Computed values

formula; space group; case; method; remark; result
aqueous Si–O bond cleavage by H2O, assisted by NH₃, in the low-k organosilicate model cluster Si(CH₃)(OH)₂-OSi(OH)₃; -; 3 extra explicit H2O, [etchant] = 1 M, associative pathway; ωB97M-V/C-PCM//B3LYP-D4; "this method missed its lab check; the change with temperature is unreliable"; per-bond log10 TST rate (rate in s⁻¹) for 1 M etchant at T = 80 °C -0.8
α-cristobalite SiO2(101) with 4.9 single silanols per nm²; -; "band of the C-C stretch of CH bonded to two C and Ru (mixed with the bend of CH bonded to two C and Ru; the higher in wavenumber of 2 such; 2 modes per cell) at the reacting site before the step O-Ru(C5H5)(CO)2* + H2O → O-Ru(OH)(CO)2* + CpH (earlier: RuCpEt(CO)2 binds at O-H and loses Et as C2H6), 1.6 nm² cell"; DFT-PBEsol; such values missed their lab check in r2SCAN+rVV10; intensity-weighted band center in the harmonic approximation 1355 cm-1
monoclinic HfO₂; -; pair made of the hydrogen interstitial and an oxygen-site vacancy, at the O site with 4 Hf neighbors (average distance 2.20 Å), spin moment 0 μB in the -1 charge state and 1 μB in the -2 charge state; DFT-HSE06; "from an extrapolated curve; such values missed their lab check"; "relaxation energy in charge state -2, from the equilibrium geometry of charge state -1 0.69 eV; dimensionless Huang–Rhys coupling constant S for the defect relaxing in charge state -2 from its charge -1 geometry 18"
aqueous oxidation of the Si-As bond of SiH2(OH)-AsH2 (a cluster model of arsenic-doped silicon) by H2O2 with HCl; -; multi-step oxidation pathway, 3 extra explicit waters, 1 mol L⁻¹ pre-associated etchant; LC-ωPBE-D3(BJ)/SMD//B3LYP-D4; this method missed its lab check; "Gibbs energy change ΔG for forming the prereaction complex from the separated reactants at 25 °C 17.0 kJ/mol; Gibbs free energy of the first intermediate (adduct) relative to the separated reactants at 25 °C 39.1 kJ/mol; ΔG(separated reactants → TS2) at 25 °C (H transfer) 40.3 kJ/mol; ΔG of the second intermediate vs. separated reactants (adduct, 25 °C) 41.7 kJ/mol; free energy of transition state 3 relative to the isolated reactants, As-O bond forming while the Si-As and O-O bonds break with H transfer, 25 °C 101.9 kJ/mol; G_rel of the product complex (25 °C, reference: infinitely separated reactants) -374.8 kJ/mol"
interstitial H near the interface of Al2O3 on Si(001); -; 0.1 Å into the Si from interface 1, the upper (001) face of Si against Al2O3, bonded to 1 O at charge +1, bonded to 1 Si at charge -1; TASK; "one site in one model; the same calculation in HSE06 missed its lab check"; "ε(+1/0) − E_VBM, Si 0.23 eV; ε(0/-1) − E_VBM, Si 0.45 eV"
a free-standing (001) film of 6 cation layers cut from polar orthorhombic (Pca21) ZrO2; -; polar axis c, 1×2 cell, with 2 × (OH⁻ added on the positive face and H⁺ added on the negative face), doped with 1 La for Zr and 1 F for O per 53 Å² cell, dopants in the outermost cation layer at the polarization's negative face; one-shot HSE06 on r2SCAN+rVV10 orbitals and geometries; not checked against measurements; La substitution energy, hexagonal La₂O₃ and HF consumed and monoclinic ZrO₂ and H₂O produced -2.585 eV per La
Mo(CH₂CHCHCH₂)₂* dissociation to Mo(CH₂CHCHCH₂)(CH₂CHCHCH)* + H* at the (110) surface of molybdenum; -; -; rev-vdW-DF2; this method missed its lab check; energy barrier for the surface reaction from the adsorbed initial state 0.58 eV
sapphire (Al₂O₃); -; pair made of an oxygen-site vacancy and calcium incorporated on the aluminum sublattice, charge 0, spin 1/2, about C1 symmetry, nucleus: Ca with 5 O at 2.09 to 2.44 Å, part of the defect, 3.03 Å from the atom with the most spin; DFT-HSE06; -; "CQ(⁴³Ca) -4.60 MHz; EFG asymmetry parameter η 0.56; N↑ − N↓ in the atom's Voronoi cell 0.185 electrons; s-projected spin magnetization within the atom's PAW sphere 0.036 electrons; Np↑ − Np↓ in the atom's PAW sphere 0.012 electrons; d-projected spin magnetization within the atom's PAW sphere 0.044 electrons"
H-terminated Ge(111) (one H per surface Ge atom); -; etch step (*Ge)SiCl3 + HCl(g) → *GeH + SiCl4(g) (HCl breaking the last Si-Ge back bond), simulation cell of 1.25 nm²; rev-vdW-DF2//r2SCAN+rVV10; r2SCAN+rVV10 missed its lab check on barriers; "activation energy Ea with respect to the adsorbed reactant state 1.78 eV; barrier height relative to the separated reactants 1.59 eV; reverse activation barrier with respect to the adsorbed final state 2.05 eV; overall reaction barrier, taken as the greatest climb from any state to a later one on the energy profile including desorption 1.78 eV"
Cu₂O; Pn-3m; pair made of the hydrogen interstitial and sodium incorporated on the copper sublattice, defect charge of +1; DFT-r2SCAN; -; "q_Bader(O) for one atom 1.5 Å from the defect center -1.25 e; q_Bader(O) for one atom 2.0 Å from the defect center -1.13 e; q_Bader(Cu) for one atom 2.7 Å from the defect center 0.53 e; q_Bader(Cu) for one atom 2.8 Å from the defect center 0.55 e; avg. Bader charge (2 Cu sites, 3.1 Å from defect center) 0.54 e; q_Bader(O) for one atom 3.1 Å from the defect center -1.14 e"
reaction Ru(dmpd)2* + O* → Ru(CH3C(CH2)CC(CH2)CH3)(dmpd)* + OH* on Ru(10-11); -; dmpd: 2,4-dimethylpentadienyl; harmonic transition-state theory on RPBE//rev-vdW-DF2; close to its periodic image, so may depend on the cell's size; log₁₀(k_−1/s⁻¹), reverse step, per site with θ = 1 for each reacting adsorbate, T = 300 °C -12.0
amorphous In-Ga-Zn-O (In:Ga:Zn = 3:2:1); -; "O atom (bonded to 2 In and 1 Ga; 2.99 Å from the defect) at interstitial H (charge -1; as a hydroxyl; nearest metals Ga at 2.3 Å, In at 2.5 Å, Ga at 2.5 Å, In at 2.6 Å and In at 2.9 Å)"; LAK on r2SCAN geometries; "such values missed their lab check; a learned potential made the glass; metals trap two of the electrons, and in HSE06 such forms are almost never as stable as charge +1; includes a lasting rearrangement of the glass"; ¹⁷O quadrupolar coupling constant C_Q 2.41 MHz